First-principles data

DFT-HSE06 predicts that Mn₄NO in I4₁md, no. 109 (remark: not the ground state) has a mean density of states in a window of roughly ±0.4 eV centred on E_F of 0.326 states/eV per atom, a spin polarisation in the vicinity of the Fermi level of -22.50 % and a maximum atom-resolved spin moment of 3.416 μB.

DFT-r2SCAN predicts that Sr₄Ca₄Mg₃Ag in P1, no. 1 (at a pressure of 1 GPa) (remark: doubtful: the cells may differ in a second way, such as a distortion that only some of them made, so their differences needn't come from the stated change) has a volume of 36.5 Å³ per atom.

DFT-PBEsol predicts that RaN₂ in C2/c, no. 15 (biaxially strained by -1.5% in the (010) plane) has a volume of 19.1 Å³ per atom.

EV93 predicts that MgCd2Te3 in Cc (+1% uniaxial strain along [010]) has a directionally averaged hole effective mass (harmonic mean) of 0.348 m₀.